r2SCAN+D3(BJ) gives ordered Hf₀.₂₅Zr₀.₇₅S₂ in R-3m, #166 a volume of 23 Å³/atom.